1. TaV2C3 (space group P-6m2): AM05 (remark: doubtful: it includes the strain energy of another functional's geometry) formation energy -0.12 eV per atom
2. La2CdSi (space group Pmmm): MACE-MPA-0 (machine-learned potential) (remark: doubtful: it relaxed to a cell whose proportions differ from the given one's by over 8%) volume 27.9 Å³ per atom
3. ZrSe2 (space group Pbca): r²SCAN density 5.942 g/cm³, mean distance to the nearest neighbour 2.661 Å, lattice constant a 6.491 Å, lattice constant b 12.70 Å, lattice constant c 6.761 Å, mean distance from the Zr site to its 7 nearest neighbours 2.764 Å; vs experiment: ZrSe2 (hexagonal, P-3m1): density = 5.48 g/cm³
4. Ni7Al (space group I4/mmm, No. 139), biaxially strained by +1.5% in the (100) plane: MS-B86bl magnetic moment 0.45 μB per atom
5. CeAu2Cd (space group Fm-3m): GGA-PBEsol formation energy -0.55 eV per atom
6. TiAl (space group Cmcm, No. 63): HSE density of states within about 0.4 eV of the Fermi level 0.546 states/eV per atom, highest zone-centre vibration of the computed cell 440.8 cm⁻¹
7. T′-La2CuO4 (space group I4/mmm), -2.25% biaxial strain in the (100) plane, other dimensions held: CHGNet 0.3.0 (machine-learned potential) lowest optical phonon at the zone centre (negative if imaginary) 106.9 cm⁻¹
8. Cs2MgI4 (space group I4/mmm, No. 139): vdW-DF-C09 volume 44.5 Å³ per atom